Computed values

Within r2SCAN meta-GGA, NbSiAs [P4/nmm] is found to have a N(E) within ~0.2 eV of E$_{F}$ of 0.184 states/eV per atom.

Within TPSS, HfNbCN [R3m] (+3% [1$\bar{1}$00] uniaxial strain) is found to have a N(E) within ~0.2 eV of E$_{F}$ of 0.341 states/eV per atom and a mean carrier speed at the Fermi energy of 6.537 10⁵ m/s.

Within revPBE, Hf$_{2}$TaC$_{3}$ [P$\bar{3}$m1] is found to have a N(E) within ~0.2 eV of E$_{F}$ of 0.225 states/eV per atom.

TiTaC$_{2}$ [P4/mmm] (lattice fixed to that of ZrTaC$_{2}$) was studied in DFT (PBEsol), where its N(E) within ~0.2 eV of E$_{F}$ equals 0.335 states/eV per atom and its mean carrier speed at the Fermi energy equals 6.330 10⁵ m/s.

Within DFT (PBEsol), LaZn2 [P6/mmm] (at 3 GPa) is found to have a N(E) within ~0.2 eV of E$_{F}$ of 0.691 states/eV per atom and a mean carrier speed at the Fermi energy of 4.669 10⁵ m/s.

B2 BeNi ((001)-plane biaxial strain: +0.8%) was studied in DFT (PBE), where its N(E) within ~0.2 eV of E$_{F}$ equals 0.480 states/eV per atom, its mean carrier speed at the Fermi energy equals 4.580 10⁵ m/s, its elastic strain energy equals 0.502 meV/atom and its mean in-plane stress (negative in compression) equals 1.464 GPa.

Within DFT-LDA, InB2N2P [P3m1] is found to have a N(E) within ~0.2 eV of E$_{F}$ of 0.130 states/eV per atom.

PbZn$_{4}$Se$_{5}$ [I4/mmm] (1.5 GPa) was studied in DFT (PBE) (remark: doubtful), where its N(E) within ~0.2 eV of E$_{F}$ equals 0.168 states/eV per atom.

GeC [Cm] was studied in revPBE (remark: doubtful), where its N(E) within ~0.2 eV of E$_{F}$ equals 0.056 states/eV per atom.

Within DFT (PBEsol), RuCoAl$_{2}$ [P4/mmm] is found to have a N(E) within ~0.2 eV of E$_{F}$ of 0.588 states/eV per atom and a mean carrier speed at the Fermi energy of 3.833 10⁵ m/s.

Within DFT (PBE), TaNbN [P4/nmm] (+2% biaxial (110) strain at constant perpendicular cell length) is found to have a N(E) within ~0.2 eV of E$_{F}$ of 0.603 states/eV per atom.

Within DFT (PBE), FeCoPd2 [Fm-3m] is found to have a N(E) within ~0.2 eV of E$_{F}$ of 1.449 states/eV per atom, a mean carrier speed at the Fermi energy of 2.332 10⁵ m/s, a spin polarization around the Fermi energy of -85.87 % and a maximum local spin moment of 3.062 μB.

W$_{2}$CoPt [Pmm2] (4 GPa) was studied in DFT (PBEsol), where its N(E) within ~0.2 eV of E$_{F}$ equals 0.554 states/eV per atom and its mean carrier speed at the Fermi energy equals 4.535 10⁵ m/s.

Within r2SCAN meta-GGA, Ti4AlSiC2 [Pm] (at 15 GPa) is found to have a N(E) within ~0.2 eV of E$_{F}$ of 0.356 states/eV per atom.

Within DFT (PBEsol), TaWO$_{5}$ [Amm2] ((100)-plane biaxial strain: +3%) is found to have a N(E) within ~0.2 eV of E$_{F}$ of 0.524 states/eV per atom and a mean in-plane stress (negative in compression) of 15.24 GPa.

Zr$_{2}$CN [Pmmn] was studied in revTPSS (remark: doubtful: the k-mesh, or the interpolation on it, may be too coarse), where its N(E) within ~0.2 eV of E$_{F}$ equals 0.215 states/eV per atom.

Within r2SCAN meta-GGA, AuCu3-type Pd$_{3}$Mg is found to have a N(E) within ~0.2 eV of E$_{F}$ of 0.872 states/eV per atom and a mean carrier speed at the Fermi energy of 3.362 10⁵ m/s.

Within DFT (PBE), TaW$_{2}$MoN$_{4}$ [P$\bar{3}$m1] ((0001)-plane biaxial strain: -0.8%) is found to have a N(E) within ~0.2 eV of E$_{F}$ of 0.419 states/eV per atom.

MgAu4Sn [F-43m] was studied in optB88-vdW, where its N(E) within ~0.2 eV of E$_{F}$ equals 0.379 states/eV per atom.

Ti$_{3}$Bi [P6$_{3}$/mmc] was studied in DFT (PBEsol), where its N(E) within ~0.2 eV of E$_{F}$ equals 1.503 states/eV per atom.

SrHgBi [P6$_{3}$/mmc] was studied in DFT (PBE), where its N(E) within ~0.2 eV of E$_{F}$ equals 0.473 states/eV per atom.

Ag [Fm$\bar{3}$m] was studied in WC+SOC, where its N(E) within ~0.2 eV of E$_{F}$ equals 0.282 states/eV per atom and its mean carrier speed at the Fermi energy equals 13.84 10⁵ m/s.

Within AM05, Pd3Ta [I4/mmm] (on the lattice of Pd3Cu) is found to have a N(E) within ~0.2 eV of E$_{F}$ of 0.325 states/eV per atom and a mean carrier speed at the Fermi energy of 5.667 10⁵ m/s.

BaLi$_{2}$ [P6/mmm] (lattice fixed to that of BaAu$_{2}$) was studied in DFT (PBE), where its N(E) within ~0.2 eV of E$_{F}$ equals 0.729 states/eV per atom, its mean carrier speed at the Fermi energy equals 3.886 10⁵ m/s, its Drude plasma energy ħω_p averaged over directions equals 3.492 eV, its ab-plane unscreened plasma frequency equals 3.756 eV, its c-axis Drude plasma frequency equals 2.893 eV and its (ρλ)_avg over directions equals 17.77 10⁻¹⁶ Ω m².